First-principles data

Calculations on a neutral Ni-on-Mg antisite in Mg6NiO8 (space group Fm-3m) (30-atom cell, from the pure elements) with r2SCAN+rVV10 yield a formation energy of 3.64 eV.

With r2SCAN, we obtain for a (001) slab of BiCa2Na3O6 (space group Fddd, #70) (t_film = 14.9 Å) an electron affinity of 2.30 eV.